{"formula": "GdHfTaO₆", "sg": "#33", "case": "elements: metals", "xc": "r²SCAN", "lowest energy change on exchanging the positions of two dissimilar atoms [eV]": 0.23}